{"formula": "β-Si3N4(0001) with 6.0 OH and 6.0 NH per nm², carrying the product of Ru(dmbd)(CO)3 → Ru(dmbd)(CO)2* + CO", "case": "reaction Ru(dmbd)(CO)2* + H2 → Ru(dmbd)(CO)2(H2) (which leaves the surface), 1.50 nm² supercell, gas pressure 10 Pa", "xc": "transition-state theory on ωB97M-V//r²SCAN+rVV10", "remark": "not checked against measurements; the saddle may be that of another motion; the slab has a lower form", "Arrhenius activation energy Ea with the adsorbed state as initial state, T = 250 °C [eV]": 0.48, "log10 of the surface reaction rate constant relative to the adsorbed state, k in s⁻¹, T = 250 °C": 7.8, "decadic logarithm of the reverse reaction rate constant, k in s⁻¹, at 250 °C": 7.2, "log10 of the reactive sticking probability at 250 °C": -4.9}